First-principles data

compound & system & functional & remark & result \\
\hline
bare beta-Si$_{3}$N$_{4}$ (0001) & band of the C-H stretch of CH3 bonded to Si (the higher in wavenumber of 2 such; one mode per cell) at the reacting site after the step SiMe3(NMe2) → SiMe3* + NMe2*, 1.5 nm² cell & rev-vdW-DF2 & the product may have lower forms & average interatomic distance in the bonds that stretch 1.098 Å \\
clean Mo(110) & band of the Si-Cl stretch of Cl bonded to Mo and Si (mixed with the Mo-Si stretch of Si bonded to three Cl and Mo; one mode per cell) at the reacting site after the step SiCl4 → SiCl3* + Cl*, 1.1 nm² cell & r²SCAN+rVV10 & the product may have lower forms & average interatomic distance in the bonds that stretch 2.181 Å; Cartesian IFC between the bonded atoms in the bond direction 6.1 eV/Å²; proportion of the band due to the named motion 63 % \\
hydroxylated (101) face of α-cristobalite SiO$_{2}$ with 4.9 OH nm⁻² present as single silanols & band of the O-H stretch of OH bonded to B (one mode per cell) at the reacting site before the step B-O-H* + Hf(NMe2)4 → B-O-Hf(NMe2)3* + HNMe2 (earlier: BCl3 binds at O-H and loses Cl as HCl, then H2O replaces the grafted group's Cl with OH, releasing HCl (twice)), 1.6 nm² cell & rev-vdW-DF2 & - & average interatomic distance in the bonds that stretch 0.973 Å \\
clean Ir(111) & band of the Ir-H stretch of IrH bonded to 9 Ir (one mode per cell) at the reacting site before the step Me* + H* → CH4 (earlier: CH4 dissociates at a bond to H), 1.0 nm² cell & DFT (PBEsol) & - & average interatomic distance in the bonds that stretch 1.599 Å \\
hydroxylated α-Al2O3(0001), with 15.3 bridging OH per nm² & band of the O-H stretch of OH bonded to two Al (the higher in wavenumber of 2 such; 3 modes per cell) at the reacting site before the step Ru(chd)(CO)3 → Ru(chd)(CO)2* + CO (chd = 1,3-cyclohexadiene), 1.4 nm² cell & rev-vdW-DF2 & - & average interatomic distance in the bonds that stretch 0.968 Å \\
clean Ru(0001) & band of the C-C stretch of CH bonded to two C and Ru (mixed with the skeletal bend at Ru bonded to two C and 9 Ru; bend of CH bonded to two C and Ru; the 3rd highest in wavenumber of 4 such; one mode per cell) at the reacting site after the step C5H5* → C5H4* + H* (earlier: Cp is adsorbed alone), 1.0 nm² cell & rev-vdW-DF2 & the product may have lower forms & average interatomic distance in the bonds that stretch 1.467 Å \\
amorphous InGaZnO$_{4}$ surface with 6.9 OH groups per nm² & band of the O-H stretch of OH bonded to Ga (one mode per cell) at the reacting site before the step O-SnMe3* + H2O → O-SnMe2(OH)* + CH4 (earlier: SnMe4 binds at O-H and loses Me as CH4), 1.2 nm² cell & rev-vdW-DF2 & one small patch, and a learned potential made the glass & average interatomic distance in the bonds that stretch 0.972 Å \\
otherwise H-terminated Si(001)-2×1 & band of the antisymmetric C-H stretch of CH3 bonded to Si (2 modes per cell) at the reacting site after the step SiH3CH3(g) → SiH3* + CH3* (at the two atoms of one dimer (bare Si and bare Si)), 2.4 nm² cell & rev-vdW-DF2 & the product may have lower forms & average interatomic distance in the bonds that stretch 1.102 Å \\
hydroxylated ($\bar{1}$11)-oriented monoclinic HfO$_{2}$ surface with 2.3 × 10¹⁴ terminal and 2.3 × 10¹⁴ bridging OH per cm² & band of the Hf-O stretch of OH bonded to Hf (mixed with the motion of the slab's own bonds; one mode per cell) at the reacting site before the step O-H* + Ru(EtCp)(dmpd) → O-Ru(EtCp)* + Hdmpd (dmpd = 2,4-dimethylpentadienyl), 1.3 nm² cell & DFT (PBEsol) & - & average interatomic distance in the bonds that stretch 2.049 Å \\
clean Ge(001)-(2×1) surface & band of the antisymmetric Ge-H stretch of GeH3 bonded to Ge (2 modes per cell) at the reacting site after the step GeH4(g) → GeH3* + H* (at the two atoms of one dimer (bare Ge and bare Ge)), 2.6 nm² cell & DFT (PBEsol) & the product may have lower forms & average interatomic distance in the bonds that stretch 1.537 Å \\